Q: What does LAK on r2SCAN geometries give for an O atom (bonded to 2 In, 1 Ga and 1 Zn; 3.91 Å from the defect) at an O vacancy holding one H (charge +1; as H on metal; the missing O was bonded to 1 In, 1 Ga and 1 Zn; nearest metals In at 1.9 Å, Ga at 2.3 Å, Zn at 2.4 Å, In at 2.8 Å and In at 3.4 Å) in non-crystalline InGaZnO$_4$ (remark: such values missed their lab check; a learned potential made the glass)?
A: The nuclear quadrupole coupling constant C_Q of ¹⁷O is 2.53 MHz.